Simulation summary

Crystal	Symmetry	Theory	Remark	E_form [eV/atom]
ordered HfSnS2.5Se1.5	No. 6	r²SCAN	doubtful: it includes the strain energy of another functional's geometry	-1.05
Th2PO2I	No. 99	MACE-MPA-0 (machine-learned potential)	-	-2.59
BaSnO3	Imma	vdW-DF2	doubtful: it includes the strain energy of another functional's geometry	-2.33
Pb3CdTe4	No. 139	LDA	-	-0.33
LiCuTi4S8	No. 216	r²SCAN	doubtful: it includes the strain energy of another functional's geometry	-1.49
NiIn3	No. 71	GGA-PBE	doubtful: it includes the strain energy of another functional's geometry	0.04
MgY2S4	No. 187	PET-OMat-S (machine-learned potential)	-	-1.68
beta-LaSc3B4O12	No. 155	GGA-PBE	-	-3.05
GaAlBN3	No. 8	r²SCAN	doubtful: it includes the strain energy of another functional's geometry	-0.60
ordered In0.5Ga0.25Al0.25P	No. 156	GGA-PBE	-	-0.34
Nb5C6	No. 193	GGA-PBE	-	-0.16
nickel thioindate thiospinel	-	GGA-PBEsol	not the ground state	-0.45